{"formula": "Pd2AuCu3", "sg": "P4/mmm", "xc": "PET-OMAD-S (machine-learned potential)", "elastic constant C11 [GPa]": 161.2, "elastic constant C12 [GPa]": 172.9, "elastic constant C13 [GPa]": 155.5, "elastic constant C33 [GPa]": 198.4, "elastic constant C44 [GPa]": 94.45}